Simulation summary

1. an isolated pair of neutral Li and Zn atoms, lowest electronic state found, relative to the separate atoms: scalar-relativistic ωB97M-V (remark: not checked against measurements) interatomic potential at 0.7 Å 72.52 eV, interatomic potential at 0.8 Å 44.68 eV, interatomic potential at 0.9 Å 28.67 eV, interatomic potential at 1 Å 19.25 eV, interatomic potential at 1.1 Å 13.45 eV, interatomic potential at 1.2 Å 9.677 eV